Simulation summary

* β-Si3N4(0001) surface with 6.0 F and 6.0 NH per nm², Hf atom (bonded to 4 Cl, and to F of the surface) of intact adsorbed HfCl4, coverage 0.67 per nm²: PBEsol ΔSCF on r²SCAN+rVV10 geometries (remark: not checked against measurements; less sure for a transition metal in a compound) core-level Hf 4f7/2 binding-energy shift (relative to Hf bonded to 4 Cl in gaseous HfCl4) -1.15 eV
* zinc-blende Ge0.5Si0.5 (F-43m), iron incorporated on the silicon sublattice, ordered model, charge -2, 4 unpaired electrons, no free-carrier scattering: HSE06 (partly with r²SCAN force constants) + T-matrix and Boltzmann transport (remark: the same calculation in r2SCAN missed its lab check on dopants that give free carriers; leaves out scattering by the defect's spin or reorientation; the real, disordered material conducts heat much less well) threshold defect concentration (lowering the lattice thermal conductivity at 300 K by 10%) 1.8e+18 cm⁻³, threshold defect concentration (lowering the lattice thermal conductivity at 300 K by 50%) 3.6e+19 cm⁻³
* ZnSe (F-43m) with Na on 1.56% of the Zn sites (3.4×10²⁰ cm⁻³), periodic array of neutral dopants, at the undoped r2SCAN lattice, no spin-orbit coupling: r2SCAN (remark: not checked against measurements) shift on doping of the lowest level into which the valence band edge splits -0.265 eV, spectral weight of the lowest level into which the valence band edge splits 8 %, shift on doping of the second-lowest level into which the valence band edge splits 0.053 eV, spectral weight of the second-lowest level into which the valence band edge splits 90 %
* hexagonal lanthana, germanium-fluorine pair (Ge(La)–F(O)), charge -1, spin 1/2, on the O site with 4 La at a mean 2.39 Å, about C1 symmetry, nucleus: Ge with 2 O at 1.93 to 1.99 Å and 1 La at 3.24 Å, part of the defect and with the most spin: HSE06 (remark: this charge is never the stable one; the sign means little, as η is near 1) quadrupole coupling eQVzz/h of ⁷³Ge 49.3 MHz, field-gradient asymmetry η 0.92
* (111) facet of CaF2, reaction Ca(C2H5)* + F* + Zn(C2H5)2(g) → Ca(C2H5)2* + ZnF(C2H5)(g) at a top Ca atom (originally bonded to 7 F), 1.52 nm² cell: RPBE//r²SCAN+rVV10 (remark: not checked against measurements) reaction energy of the ligand's uptake 2.34 eV
* hydroxylated α-cristobalite SiO2(101) (single silanols, 4.9 OH/nm²), band of the rock of CH3 bonded to Si (mixed with the antisymmetric Si-C stretch of CH3 bonded to Si; the 2nd highest in wavenumber of 3 such; 2 modes per cell) at the reacting site before the step O-SiMe3* + [AlMe2(OiPr)]2 → O-Al2Me3(OiPr)2* + SiMe4 (earlier: SiMe3(NMe2) binds at O-H and loses NMe2 as HNMe2), 1.6 nm² cell: r²SCAN+rVV10 (remark: such values missed their lab check in r2SCAN+rVV10) harmonic wavenumber of the band's lowest mode 758 cm-1, harmonic wavenumber of the band's highest mode 768 cm-1
* lone Nb adatom at a square-microfaceted A step on Pd(111): RPBE (remark: the same calculation in r2SCAN+rVV10 missed its lab check on barriers; the adatom is metastable, as it's lower once it enters or rearranges the surface; the slab's magnetism may be an artefact) barrier for descending the step by a hop, from its upper edge 1.560 eV
* half-monolayer (2×1) phase of O in triply coordinated sites on W(110), surface W atom (bonded to H, 2 O and 10 W; 1.1 Å below the adsorbate-free surface's top heavy atom) beside the adsorbed product of the step N2H4 → NHNH2* + H* (N2H4 dissociates at a bond to H), coverage 0.88 per nm²: r²SCAN+rVV10 (remark: the product may have lower forms) bond length W-H 1.93 Å, shortest bond length W-O 2.04 Å, longest bond length W-O 2.10 Å, shortest bond length W-W 2.63 Å, longest bond length W-W 3.19 Å
* gallium zinc oxide (amorphous, 2 Ga per 1 Zn), O atom (neighbours Ga at 1.86 Å (which has 4 O), Ga at 1.89 Å (3 O), Zn at 1.98 Å (4 O); 3.79 Å from the defect) at an O vacancy holding one H (charge 0; as H on metal; the missing O was bonded to 2 Ga and 1 Zn; nearest metals Ga at 1.8 Å, Ga at 1.9 Å, Zn at 3.3 Å, Ga at 3.3 Å and Ga at 3.3 Å): HSE06 on r²SCAN geometries (remark: a learned potential made the glass; the structure isn't a minimum in HSE06; it may ionize in a larger cell; this form is never the stable one in HSE06) net s spin on the atom (in its PAW sphere) 0.011 electrons, net p spin on the atom (in its PAW sphere) 0.052 electrons
* monoclinic zirconium dioxide, gold incorporated on the zirconium sublattice, net spin 1 μB at charge 0 and 0 μB at charge -1: HISS (remark: one charge is never the lowest (negative U); the host also self-traps holes; such barriers missed their lab check, and real ones can be far lower) Marcus capture barrier (hole capture at charge -1) 0.00 eV
* bare Ir(111), band of the umbrella of CH3 bonded to N (mixed with the antisymmetric deformation of CH3 bonded to N; 3 modes per cell) at the reacting site before the step NMe2* + H* → HNMe2 (earlier: HNMe2 dissociates at a bond to H), 1.0 nm² cell: PBEsol (remark: not checked against measurements) infrared intensity (per cell, field normal to the surface) 3.0 km/mol
* indium gallium oxide (amorphous, 2 In per 1 Ga), In atom (bonded to 5 O; to 6 O without the defect; 2.97 Å from the defect) at interstitial H (charge +1; as a hydroxyl; nearest metals In at 2.4 Å, In at 2.4 Å, In at 3.0 Å, Ga at 3.1 Å and Ga at 3.1 Å): r2SCAN (remark: not checked against measurements; a learned potential made the glass; without the cell's charged background, about 0.2 eV higher per unit of positive charge; with the core hole its sign may differ) initial-state In 1s binding-energy shift (relative to its element's mean in the defect-free film) 0.15 eV, initial-state In 1s binding-energy shift (relative to the same atom without the defect) 0.11 eV